{"compound": "rocksalt MgO", "system": "N-Ga pair (N(O)–Ga(Mg)), charge 0, C4v symmetry", "method": "RPBE at r²SCAN's lattice", "N-Ga bond distance at the defect site [angstrom]": 1.921}